First-principles data

Ta,N-codoped polar orthorhombic HfO2 (Pca2₁) with Ta on 6.25% of cation sites and N on 3.12% of anion sites (fully relaxed, single Hf30Ta2O62N2 SQS) was studied in HSE06 (remark: not checked against measurements), where its B_VRH equals 219 GPa and its arithmetic mean of the Voigt and Reuss shear moduli equals 119 GPa.

polar orthorhombic (Pca2_1) ZrO2, Gd on 3.12% of cation sites, Ga on 3.12% of cation sites, compensating O vacancies on 1.56% of O sites (fully relaxed, single Zr30GdGaO63 SQS) was studied in PBEsol (remark: not checked against measurements), where its B_VRH equals 202 GPa and its arithmetic mean of the Voigt and Reuss shear moduli equals 91 GPa.

Within LDA, polar orthorhombic ZrO2 (space group Pca2_1) with 3.12% of the cations replaced by Ba and 6.25% by Nb (fully relaxed, single Zr29Nb2BaO64 SQS) (remark: not checked against measurements) is found to have a B_VRH of 207 GPa and an arithmetic mean of the Voigt and Reuss shear moduli of 102 GPa.

polar orthorhombic (Pca2_1) Hf0.5Zr0.5O2, La on 3.12% of cation sites, Gd on 3.12% of cation sites, compensating O vacancies on 1.56% of O sites (fully relaxed, single Hf15Zr15LaGdO63 SQS) was studied in PBEsol (remark: not checked against measurements), where its B_VRH equals 201 GPa and its arithmetic mean of the Voigt and Reuss shear moduli equals 99 GPa.

Ba-doped monoclinic Hf0.5Zr0.5O2 (P21/c) with Ba on 3.12% of cation sites and charge-compensating vacancies on 1.56% of O sites (fully relaxed, single Zr16Hf15BaO63 SQS) was studied in r2SCAN+rVV10 (remark: not checked against measurements), where its B_VRH equals 169 GPa and its arithmetic mean of the Voigt and Reuss shear moduli equals 94 GPa.

Sm-doped monoclinic HfO2 (P21/c) with Sm on 6.25% of cation sites and charge-compensating vacancies on 1.56% of O sites (fully relaxed, single Hf30Sm2O63 SQS) was studied in r2SCAN+rVV10 (remark: not checked against measurements), where its B_VRH equals 196 GPa and its arithmetic mean of the Voigt and Reuss shear moduli equals 94 GPa.

Within r2SCAN+rVV10, monoclinic (P21/c) ZrO2 with Gd on 12.5% of the cation sites and F on 6.25% of the anion sites (stress-free, one quasi-random Zr28Gd4O60F4 cell) (remark: not checked against measurements) is found to have a B_VRH of 162 GPa and an arithmetic mean of the Voigt and Reuss shear moduli of 81 GPa.

charge-compensated Mn-doped tetragonal Hf0.5Zr0.5O2 (P42/nmc) with Mn on 3.12% of cation sites and vacancies on 1.56% of O sites (fully relaxed, single Zr16Hf15MnO63 SQS) was studied in r2SCAN+rVV10 (remark: not checked against measurements), where its B_VRH equals 175 GPa and its arithmetic mean of the Voigt and Reuss shear moduli equals 59 GPa.

Within r2SCAN+rVV10, polar orthorhombic (Pca2_1) ZrO2, La on 6.25% of cation sites, Gd on 6.25% of cation sites, compensating O vacancies on 3.12% of O sites (fully relaxed, single Zr28La2Gd2O62 SQS) (remark: not checked against measurements; the polar phase is strongly distorted; uncertain, as one strain is very soft) is found to have a B_VRH of 192 GPa and an arithmetic mean of the Voigt and Reuss shear moduli of 70 GPa.

Within LDA, polar orthorhombic (Pca21) HfO2 with Gd on 12.5% of the cation sites and compensating vacancies on 3.12% of the O sites (stress-free, one quasi-random Hf28Gd4O62 cell) (remark: not checked against measurements) is found to have a B_VRH of 220 GPa and an arithmetic mean of the Voigt and Reuss shear moduli of 93 GPa.

polar orthorhombic (Pca2_1) Hf0.5Zr0.5O2, Gd on 3.12% of cation sites, Ga on 3.12% of cation sites, compensating O vacancies on 1.56% of O sites (fully relaxed, single Hf15Zr15GdGaO63 SQS) was studied in LDA (remark: not checked against measurements), where its B_VRH equals 226 GPa and its arithmetic mean of the Voigt and Reuss shear moduli equals 100 GPa.

polar o-ZrO2 with 9.38% of the cations replaced by Mn and 4.69% of the O sites left vacant as compensation (fully relaxed, single Zr29Mn3O61 SQS) was studied in LDA (remark: not checked against measurements; a more distorted form of the stress-free polar phase is lower), where its B_VRH equals 190 GPa and its arithmetic mean of the Voigt and Reuss shear moduli equals 80 GPa.

the P21/c monoclinic phase of Hf0.5Zr0.5O2 with Mg dopants on 3.12% of cation sites and W co-dopants on 3.12% (fully relaxed, single Hf15Zr15MgWO64 SQS) was studied in r2SCAN+rVV10 (remark: not checked against measurements), where its B_VRH equals 174 GPa and its arithmetic mean of the Voigt and Reuss shear moduli equals 95 GPa.

scandium and niobium co-doped tetragonal-phase Hf0.5Zr0.5O2 (P42/nmc), at 12.5% and 12.5% of cation sites, respectively (fully relaxed, single Hf12Zr12Sc4Nb4O64 SQS) was studied in r2SCAN+rVV10 (remark: not checked against measurements), where its B_VRH equals 167 GPa and its arithmetic mean of the Voigt and Reuss shear moduli equals 45 GPa.

the P21/c monoclinic phase of ZrO2 with La dopants on 12.5% of cation sites and Ta co-dopants on 12.5% (fully relaxed, single Zr24La4Ta4O64 SQS) was studied in r2SCAN+rVV10 (remark: not checked against measurements), where its B_VRH equals 132 GPa and its arithmetic mean of the Voigt and Reuss shear moduli equals 81 GPa.

polar orthorhombic (Pca21) Hf0.25Zr0.75O2 with uncompensated vacancies on 4.69% of the O sites (stress-free, one quasi-random Zr24Hf8O61 cell) was studied in PBEsol (remark: not checked against measurements), where its B_VRH equals 196 GPa and its arithmetic mean of the Voigt and Reuss shear moduli equals 101 GPa.

magnesium and niobium co-doped tetragonal-phase ZrO2 (P42/nmc), at 3.12% and 6.25% of cation sites, respectively (fully relaxed, single Zr29Nb2MgO64 SQS) was studied in r2SCAN+rVV10 (remark: not checked against measurements), where its B_VRH equals 190 GPa and its arithmetic mean of the Voigt and Reuss shear moduli equals 65 GPa.

polar o-HfO2 with 6.25% of the cations replaced by Mn and 3.12% of the O sites left vacant as compensation (fully relaxed, single Hf30Mn2O62 SQS) was studied in r²SCAN (remark: not checked against measurements), where its B_VRH equals 206 GPa and its arithmetic mean of the Voigt and Reuss shear moduli equals 103 GPa.

Within r2SCAN+rVV10, aluminum and tantalum co-doped tetragonal-phase Hf0.5Zr0.5O2 (P42/nmc), at 6.25% and 6.25% of cation sites, respectively (fully relaxed, single Hf14Zr14Al2Ta2O64 SQS) (remark: not checked against measurements; the tetragonal cell is distorted, and is tetragonal only on average) is found to have a B_VRH of 118 GPa and an arithmetic mean of the Voigt and Reuss shear moduli of 39 GPa.

polar orthorhombic (Pca21) ZrO2 with Si on 6.25% of the cation sites, with the dopants filling adjacent cation planes in turn, normal to the polar phase's b axis (stress-free, Zr30Si2O64 cell) was studied in r2SCAN+rVV10 (remark: not checked against measurements), where its B_VRH equals 197 GPa and its arithmetic mean of the Voigt and Reuss shear moduli equals 90 GPa.

Within r2SCAN+rVV10, Co-doped monoclinic HfO2 (P21/c) with Co on 3.12% of cation sites and charge-compensating vacancies on 1.56% of O sites (fully relaxed, single Hf31CoO63 SQS) (remark: not checked against measurements) is found to have a B_VRH of 195 GPa and an arithmetic mean of the Voigt and Reuss shear moduli of 99 GPa.

Within r2SCAN+rVV10, polar orthorhombic (Pca2_1) ZrO2, Gd on 6.25% of cation sites, Ge on 3.12% of cation sites, compensating O vacancies on 1.56% of O sites (fully relaxed, single Zr29Gd2GeO63 SQS) (remark: not checked against measurements) is found to have a B_VRH of 200 GPa and an arithmetic mean of the Voigt and Reuss shear moduli of 89 GPa.

Within r2SCAN+rVV10, tetragonal (P42/nmc) Hf0.25Zr0.75O2 doped with 6.25 at.% Ce (cation basis) (fully relaxed, single Zr23Hf7Ce2O64 SQS) (remark: not checked against measurements) is found to have a B_VRH of 194 GPa and an arithmetic mean of the Voigt and Reuss shear moduli of 74 GPa.

Within r2SCAN+rVV10, polar orthorhombic (Pca2_1) Hf0.5Zr0.5O2, La on 3.12% of cation sites, Y on 3.12% of cation sites, compensating O vacancies on 1.56% of O sites (fully relaxed, single Hf15Zr15LaYO63 SQS) (remark: not checked against measurements) is found to have a B_VRH of 207 GPa and an arithmetic mean of the Voigt and Reuss shear moduli of 106 GPa.